Computed values

According to HSE06 on r²SCAN geometries, an In atom (bonded to 5 O; 2.50 Å from the defect) (the higher in coupling of 2 such) at an O vacancy holding two H (charge +2; as one H on metal and a hydroxyl; the missing O was bonded to 2 In and 1 Zn; nearest metals In at 2.1 Å, Zn at 2.1 Å, In at 2.2 Å, Ga at 2.9 Å and Zn at 3.4 Å) in amorphous InGaZnO₄ quenched at 3 K/ps (remark: such values missed their lab check, which had only other elements; a learned potential made the glass) has a C_Q(¹¹⁵In) of 421 MHz.